First-principles data

compound & space group & case & method & remark & result & expt. \\
\hline
trigonal CdHgTe2 & P3m1 & neutral missing tellurium atom (VTe) (next to 1 Cd and 3 Hg), 36-atom host supercell, chemical potentials taken from the elemental phases & r2SCAN+D4 & doubtful: it includes the strain energy of another functional's geometry & defect formation energy 2.39 eV & - \\
monoclinic NbTi3O8 & P2/m & - & PBE & - & lattice parameter a 4.705 Å; unit cell dimension b 2.983 Å; unit-cell edge length c 9.420 Å & - \\
trigonal NbSi2C3 & P3m1 & nitrogen at the carbon position (NC) (next to 1 Nb and 3 Si), 1-in-12 replacement & rSCAN & - & density of states within about 0.4 eV of the Fermi energy 0.329 states/eV per atom & - \\
monoclinic Ga2Al2AsSb3 & Pm & - & PET-MAD-S 1.6+D3(BJ) (machine-learned potential) & - & formation energy from the elements -0.27 eV/atom & - \\
β-Sn & I4_1/amd & (100) facet, 17.5 Å slab & PBEsol & - & specific surface energy 0.56 J/m2 & Sn (I41/amd): mean surface energy = 0.685 J/m² (in Sn vapour, wire stretching) \\
body-centered cubic Sr & - & (001) facet, 7.0 Å slab & r2SCAN & - & density of states within about 0.2 eV of the Fermi energy 1.584 states/eV per atom & - \\
InGa2P2As & P3m1 & S substituting for P (next to 4 Ga), 1 in 8 & PBEsol & - & energy of substitution 0.21 eV & - \\
ZnIn2S4 & - & bismuth at the zinc position (BiZn) in a sheet, in-plane εxx = εyy = +1.2%, 1/4 substitution & PBE+rVV10L & doubtful & total spin magnetic moment of the cell 0.000 μ_B; largest on-site spin moment 0.000 μ_B & - \\
orthorhombic CrTaO4 & Cmmm & - & PET-OMat-S (machine-learned potential) & - & atomic volume 11.3 A^3/atom & - \\
rhombohedral BiSbSe2Te & R3m & sheet, thickness 1 layer & r2SCAN+rVV10 & - & VBM depth below vacuum 5.80 eV & - \\
cubic MgZnAl4O8 & F-43m & neutral hydrogen in an interstitial position (H_i), 28-atom supercell & HSE06@PBE & doubtful & theoretical largest eigenvalue gap in the neighborhood of the Fermi level 2.387 eV & - \\
Fe2Ni3 & Immm & (001) surface, 12.6 Å film & EAM (force field) & - & specific surface energy 1.96 J/m2 & - \\
tetragonal Pb4SSe3 & P4/mmm & (110) facet, 12.1 Å slab & PBEsol & doubtful: the k-points may have missed a band edge, or a crossing of bands & VBM depth below vacuum 4.48 eV & - \\
trigonal ZnSiN2 & P3m1 & (11-20) facet, 7.6 Å slab & PBEsol & - & EA 4.15 eV & - \\
HfZrCl8 & P2 & - & r2SCAN+D3(BJ) & doubtful & atomic volume 27.1 A^3/atom & - \\
trigonal HfTi2NbN4 & P3m1 & neutral missing niobium atom (VNb), 32-atom supercell & PBE & - & mean outward NN displacement Δr around the defect 0.070 Å; largest atomic shift in the host crystal 0.092 Å & - \\
trigonal Co2Pd & P-3m1 & (11-20) facet, 5.3 Å slab & PBE & - & net spin moment 1.34 Bohr magnetons per atom & - \\
rutile-type WO2 & - & (100) facet, 5.0 Å slab & WC & - & work function φ 6.07 eV & WO2 (P21/c): work function = 4.95 eV \\
orthorhombic InGaAs2 & Pmn2_1 & (100) facet, 8.3 Å slab & LAK & - & VBM depth below vacuum 5.24 eV & - \\
orthorhombic WMoTe4 & Pmma & - & LDA & without LO-TO splitting & top zone-centre optical mode 284 cm^-1 & - \\
orthorhombic SbSeI & Pnma & tellurium at the iodine position (TeI), 1-in-8 replacement & r2SCAN+D4 & - & total spin magnetic moment of the cell 1 μ_B; largest on-site spin moment 0.393 μ_B & - \\
trigonal Cd5ZnSSe5 & P3m1 & neutral missing cadmium atom (VCd) (site 3 of 5), 36-atom supercell & HSE06 & doubtful: the moment doesn't fit the electron count, so bands are partly filled on this k-mesh & theoretical largest eigenvalue gap in the neighborhood of the Fermi level 1.073 eV; theoretical ε(lowest unoccupied) − ε(highest occupied) 0.000 eV; total spin magnetic moment of the cell 1 μ_B; largest on-site spin moment 0.137 μ_B & - \\
Nb2O5 & - & neutral missing oxygen atom (VO) (site 1 of 5) in a sheet, supercell size: 28 atoms, chemical potential limit: O-rich & PBE & doubtful: it includes the strain energy of another functional's geometry & defect formation energy 5.61 eV & - \\
hcp Au & - & indium on a lattice site (InAu), 1-in-36 replacement & vdW-DF-cx & doubtful & density of states within about 0.4 eV of the Fermi energy 0.299 states/eV per atom & - \\
CaCdPb & P-62m & (10-10) surface, 20.0 Å film & PBE & - & work function φ 2.66 eV & - \\
alpha-SnO & P4/nmm & sheet, thickness 1 layer & PBE+D3 & - & formation energy from the elements -1.12 eV/atom & - \\
cubic IrSn2 & Fm-3m & (111) facet, 14.7 Å slab & LDA & - & work function φ 4.43 eV & - \\
tetragonal CoCuAl2 & P4/mmm & - & PBEsol & - & net spin moment 0.00 Bohr magnetons per atom & - \\
monoclinic GaAlAs2 & Cm & - & LDA & - & theoretical band-gap energy 0.86 eV & - \\
Ni & - & (110) film, about 9 Å thick, with Pd for the outermost Ni & PBE & - & net spin moment 0.58 Bohr magnetons per atom & - \\
M'-YTaO4 & P2/c & (010) facet, 10.8 Å slab & PBEsol & - & EA 3.50 eV & - \\
Y2ScNbO7 & Cm & - & PBE & - & theoretical Eg^dir 4.282 eV & - \\